1. CCHCHCCHC(ads) on Ni(111): rev-vdW-DF2 shortest bond from adsorbate C to surface Ni 1.80 Å, longest C-C bond length within the adsorbate 1.43 Å, longest C-H bond length within the adsorbate 1.10 Å